First-principles data

compound	theory	remark	reaction enthalpy at 298 K [eV]
the reaction MoCl5(g) + 5/4 CH3OH(g) → Mo(s) + 5/4 CO(g) + 5 HCl(g)	ωB97M-V with measured sublimation enthalpies	this method missed its lab check	0.17